- amorphous-phase Mo72Si18N10, formed by rapid cooling of the melt: r2SCAN on PBEsol geometries (remark: a learned potential made the glass) rough Mo-derived fraction of the atom-projected DOS at the Fermi level 97 %, rough Si-derived fraction of the atom-projected DOS at the Fermi level 2 %, rough N-derived fraction of the atom-projected DOS at the Fermi level 1 %